{"compound": "Ge1 O4 Sn1", "space_group": "P21/c", "system": "(001) facet, 5.1 Å film", "method": "r2SCAN+D3(BJ)-ATM", "electron affinity (EA) [eV]": 6.12}
{"compound": "marcasite-type OsP2", "system": "(010) facet, 14.7 Å film", "method": "r²SCAN", "electron affinity (EA) [eV]": 4.86}